{"compound": "Ba7SrPd2Au6", "space_group": "Fmm2, no. 42", "method": "MACE-MPA-0 (machine-learned potential)", "volume per atom [Å3/atom]": 33.5}